[r²SCAN] SiGe (F-43m) with Se on 1.56% of the Si sites (3.7×10²⁰ cm⁻³), ordered alloy, periodic array of neutral dopants, at the undoped r2SCAN lattice, site symmetry -43m (remark: not checked against measurements): ⟨d_NN⟩ around Se = 2.603 Å, off-site displacement of the selenium atom = 0.00 Å, mean undoped-host bond length at the substitution site = 2.402 Å, ⟨Δa/a⟩ expected on full cell relaxation = 0.099 %, linear lattice strain per unit dopant concentration = 2.69 Å3, calculated change in E_g due only to the lattice strain from the dopants = 0.005 eV
[r²SCAN] Ge (Fd-3m) with Se on 1.56% of the Ge sites (6.8×10²⁰ cm⁻³), periodic array of neutral dopants, at the undoped r2SCAN lattice, site symmetry -43m (remark: not checked against measurements): ⟨d_NN⟩ around Se = 2.614 Å, off-site displacement of the selenium atom = 0.00 Å, mean undoped-host bond length at the substitution site = 2.458 Å